{"compound": "GdV2Al20 intermetallic", "space_group": "Fd-3m", "system": "(111) face, top layer a half layer of Gd, then 3 Al", "method": "r2SCAN", "WF [eV]": 4.15}
{"compound": "calcium scandium ruthenium oxide (Ca2ScRuO6)", "space_group": "P21/c", "system": "(10-1) face, top layer O, then O and O, from the bulk band edges", "method": "r2SCAN", "ionisation energy [eV]": 5.47}